BHOC(CF3)(CHC(CF3)(O)) adsorbed on Ir(211) by rev-vdW-DF2 -> shortest bond from adsorbate B to surface Ir 2.09 Å, shortest bond from adsorbate C to surface Ir 2.13 Å, shortest bond from adsorbate O to surface Ir 2.05 Å, B-H bond length within the adsorbate 1.20 Å, B-O bond length within the adsorbate 1.37 Å, longest O-C bond length within the adsorbate 1.39 Å